B3LYP gives C$_{2}$H$_{4}$S$_{2}$ (space group Pna2$_{1}$) (+2.25% shear strain between [010] and [100]) (remark: doubtful: the cell may not be fully relaxed) a computed min. direct gap of 3.674 eV.

r²SCAN predicts that Co$_{7}$Ir (space group P$\bar{6}$m2) has a density of states within about 0.2 eV of the Fermi energy of 0.795 states/eV per atom, a spin polarization near the Fermi level of -61.32 % and a maximum local spin moment of 1.888 μ_B.

MACE-MPA-0 (machine-learned potential) predicts that Ni$_{3}$AgCu$_{2}$ (space group P3m1) has a V/N of 12.5 A^3/atom.

PBEsol predicts that Mo$_{4}$HfSiN$_{2}$ (space group P$\bar{6}$m2) has a formation energy of -0.23 eV atom⁻¹.

PET-OMAD-S (machine-learned potential) gives Nb6AlSb (space group Pm-3) a formation energy of -0.26 eV atom⁻¹.

PBEsol predicts that TaNb$_{9}$ (space group P4/mmm) has a V/N of 17.5 A^3/atom.

r²SCAN+D3(BJ) gives Al2Se3 (space group I41md) a hole effective mass (harmonic mean over directions) of 0.590 m0.

rVV10 gives CoPd$_{3}$Ni$_{4}$ (space group I4/mmm) a V/N of 13.0 A^3/atom.

LDA gives C$_{2}$H$_{4}$N$_{4}$ (space group Cc) a computed min. direct gap of 4.958 eV.

vdW-DF-C09 predicts that Hf$_{2}$PtS$_{4}$Te$_{2}$ (space group P3m1) has a computed bandgap energy of 0.00 eV.

HSE06 gives Zr$_{5}$NbC$_{5}$ (space group C2/m) (+1.5% uniaxial strain along [001]) a computed bandgap energy of 0.00 eV.

M06-SX predicts that Mo$_{3}$Ag (space group Pm$\bar{3}$n) has a computed bandgap energy of 0.00 eV.

r²SCAN+D3(BJ) gives SnCl$_{3}$Br (space group Pmn2$_{1}$) (at 0.5 GPa) a V/N of 30.6 A^3/atom.

HSE06 gives CuAgSbO$_{3}$ (space group Pc) (on the lattice of CuAgBiO3) an electron effective mass of 1.25 m0.

PBEsol predicts that NiPtCu$_{3}$ (space group Imm2) has a density of states within about 0.2 eV of the Fermi energy of 0.827 states/eV per atom.

HSE06 predicts that Sr2ZnAsSb (space group Cmc21) has a formation energy of -1.03 eV atom⁻¹.